Simulation summary

With r²SCAN+U, we obtain for SrGeVO₅ (C2/c, no. 15) (remark: has imaginary modes) a largest imaginary phonon frequency of -261 cm^-1 and an upper limit of the phonon spectrum of 866 cm^-1.
With r²SCAN+rVV10 and r²SCAN, we obtain for ordered Mg₀.₅Cd₀.₅Te₀.₇₅Se₀.₂₅ (C2, no. 5) (remark: signs depend on the cell's orientation) a piezoelectric charge coefficient d34 of 6.7 pC/N and a piezoelectric charge coefficient d36 of 4.4 pC/N.
With r2SCAN, we obtain for Zr₂Ga (I4/mcm, no. 140) a superconducting energy gap of 0.25 meV, a relative spread of the superconducting gap of 43 %, a London magnetic penetration depth of 60 nm, a coherence length in the superconducting state of 220 nm, an electronic specific heat coefficient γ including electron-phonon enhancement of 8.9 mJ/(K² mol of formula units) and a N(EF) for both spins of 0.82 per eV per atom.
Calculations on Sr₂NbWN₅ (Cmc2₁, no. 36) with r2SCAN (remark: signs depend on the cell's orientation) yield a piezoelectric polarisation per unit strain, e15 of 0.12 C/m2, a piezoelectric polarisation per unit strain, e24 of 0.15 C/m2, a piezoelectric polarisation per unit strain, e31 of -0.66 C/m2, a piezoelectric polarisation per unit strain, e32 of 0.17 C/m2 and a piezoelectric polarisation per unit strain, e33 of 0.25 C/m2.